First-principles data

| compound | space group | functional | remark | total energy with respect to the P63/mmc structure [meV/atom] |
|---|---|---|---|---|
| NaBeAs | P$\bar{6}$m2 | WC | doubtful: it includes the strain energy of another functional's geometry | 20.93 |
| ScSe | P$\bar{6}$m2 | HSE06 | doubtful: it includes the strain energy of another functional's geometry | 109.3 |
| AuSn | Pm-3m | RPA@r2SCAN | - | 129.7 |
| w-BN | P6$_3$mc | HSE06 | doubtful: it includes the strain energy of another functional's geometry | 48.90 |
| AgAlO$_2$ | I$\bar{4}$2d | B3PW91 | doubtful: it includes the strain energy of another functional's geometry | 39.35 |
| Ti$_3$Al | Pmmn | TM | doubtful: it includes the strain energy of another functional's geometry | 13.87 |